PBEsol predicts that a (110) slab of tetragonal LaScAl2 in No. 123 (7.5 Å slab) has an electron work function of 3.49 eV.